Computed values

- thermal ALD cycle Ni(CH₂CHCH₂)₂ → purge → SiH₂Cl₂ → purge for NiSi₂ on the Si-terminated (111) surface of NiSi₂, doses: 10 Pa for 2 s then 100 Pa for 10 s, with 5 s purges: a mean-field microkinetic model on RPBE//rev-vdW-DF2 (worse than guessing on published processes) (remark: this model missed its lab check; growth from the precursor alone may be false; the model has no sink for the precursor's carbon, so any that stays limits growth; saturation is unsure, as dense layers rebuild the surface; no growth of NiSi2, with solid C favoured; that may be false, as this functional puts deposition too far uphill; not yet steady) net Ni growth per cycle (200 °C) 0.039 atoms/nm², net Si growth per cycle (200 °C) 0.00 atoms/nm²
- thermal ALD of Ni2Si on Ni-terminated δ-Ni2Si(100) (axes b < a < c) from Ni(iPr-amd)2, then SiH3Cl, doses: 10 Pa for 2 s then 100 Pa for 10 s, with 5 s purges, iPr-amd: N,N'-diisopropylacetamidinate: a mean-field microkinetic model on optB88-vdW//rev-vdW-DF2 (worse than guessing on published processes) (remark: this model missed its lab check; growth from the precursor alone may be false; the model has no sink for the precursor's carbon, so any that stays limits growth; saturation is unsure, as dense layers rebuild the surface; self-limited growth, with solid C favoured; the amount may depend on the film's assumed reach; growth that counts as self-limited may still rise with the dose; the cycles swing, perhaps falsely, and their mean is taken) net Ni growth per cycle (200 °C) 28 atoms/nm², net Si growth per cycle (200 °C) 20 atoms/nm²
- thermal ALD, film: NiSi, starting surface: NiSi(111), mixed Ni/Si termination, pulse sequence: Ni(CH₂CHCH₂)₂, SiH₄, H₂, doses: 10 Pa for 2 s then 100 Pa for 10 s then 100 Pa for 10 s, with 5 s purges: a mean-field microkinetic model on rev-vdW-DF2 (worse than guessing on published processes) (remark: this model missed its lab check; growth from the precursor alone may be false; the model has no sink for the precursor's carbon, so any that stays limits growth; no growth of NiSi, with solid C favoured; that may be false, as this functional puts deposition too far uphill) net Ni growth per cycle (100 °C) 0.00 atoms/nm², net Si growth per cycle (100 °C) 0.00 atoms/nm², net Ni growth per cycle (200 °C) 0.047 atoms/nm², net Si growth per cycle (200 °C) 0.047 atoms/nm²